[r²SCAN+rVV10 with HSE06 band edges] P63/mmc Er(10-11) on Fm-3m CaO(100) (remark: this method failed a lab check: a barrier's change between two metals on one substrate; 4f levels left out): Schottky barrier height for electrons = 0.41 eV, Schottky barrier height for holes = 4.90 eV
[r²SCAN with HSE06 band edges] ZrSi2 on AlN(0001) (remark: this method failed its lab check): Schottky barrier height for electrons = 2.81 eV, Schottky barrier height for holes = 2.80 eV
[r²SCAN with HSE06 band edges] Pd₅In₃/ZnO(0001̄) metal-semiconductor junction (remark: this method failed its lab check): Schottky barrier height for electrons = 0.29 eV, Schottky barrier height for holes = 2.21 eV
[r²SCAN with HSE06 band edges] TaRh3 on BeTe(001) (remark: this method failed its lab check): Schottky barrier height for electrons = 2.08 eV, Schottky barrier height for holes = 0.32 eV
[r²SCAN with HSE06 band edges] Sc on BP(110) (remark: this method failed a lab check: a barrier's change between two contacts on one III–V crystal; this method failed a lab check: a barrier's change between two nitrides or other such compounds on Si or Ge): Schottky barrier height for electrons = 1.27 eV, Schottky barrier height for holes = 0.67 eV
[r²SCAN+rVV10 with HSE06 band edges] CaTiO₃(100)–NiAl(110) interface: Schottky barrier height for electrons = 0.09 eV
[r²SCAN with hybrid band edges] a-Y₀.₉Ge₀.₁O₁.₅₅/GaN (remark: a learned potential made the glass; this method failed a lab check: barrier for electrons): CBO (barrier for electrons) = 1.238 eV
[r²SCAN+rVV10 with HSE06 band edges] tetragonal MnIr(110) on a cubic ZnSe(110) substrate (remark: this method failed a lab check: a barrier's change between two metals on one substrate): Schottky barrier height for electrons = 0.54 eV, Schottky barrier height for holes = 1.81 eV
[r²SCAN+rVV10 with HSE06 band edges] baddeleyite-type ZrO₂(111)–In(101) interface: Schottky barrier height for electrons = 0.99 eV
[r²SCAN+rVV10 with HSE06 band edges] cubic HfN(100) on a benitoite-type BaTiSi₃O₉(0001) substrate (remark: this method failed a lab check: a barrier's change between two metals on one substrate): Schottky barrier height for electrons = 1.31 eV, Schottky barrier height for holes = 3.76 eV
[r²SCAN+rVV10 with HSE06 band edges] cubic MgAg(100) on a X₁-La₂SiO₅(100) substrate (remark: this method failed a lab check: a barrier's change between two metals on one substrate): Schottky barrier height for electrons = 1.43 eV, Schottky barrier height for holes = 4.81 eV
[r²SCAN with HSE06 band edges] ZrSi₂/H-terminated diamond(110) metal-semiconductor junction (remark: this method failed its lab check): Schottky barrier height for electrons = 4.23 eV, Schottky barrier height for holes = 1.07 eV
[r²SCAN] C dopant on the interfacial As site of the TiN(001)/In₀.₅Ga₀.₅As(001) contact, 1.44 × 10¹⁴ atoms per square centimeter (remark: the Fermi level reaches a band edge; an idealized interface; this method failed its lab check on Si and Ge): electron Schottky barrier height = 0.35 eV, SBH for holes = -0.06 eV
[r²SCAN with HSE06 band edges] Er/ZnS(110) metal-semiconductor junction (remark: this method failed a lab check: a barrier's change between two contacts on one III–V crystal; this method failed a lab check: a barrier's change between two nitrides or other such compounds on Si or Ge; 4f levels left out): Schottky barrier height for electrons = 0.61 eV, Schottky barrier height for holes = 2.74 eV
[r²SCAN with HSE06 band edges] TiSi/CdS(0001̄) metal-semiconductor junction (remark: this method failed a lab check: a barrier's change between two contacts on one III–V crystal; this method failed a lab check: a barrier's change between two nitrides or other such compounds on Si or Ge): Schottky barrier height for electrons = 0.30 eV, Schottky barrier height for holes = 1.86 eV
[r²SCAN with hybrid band edges] a-Al₀.₇Be₀.₃O₁.₃₅/4H-SiC (remark: a learned potential made the glass; this method failed a lab check: barrier for electrons): CBO (barrier for electrons) = 1.214 eV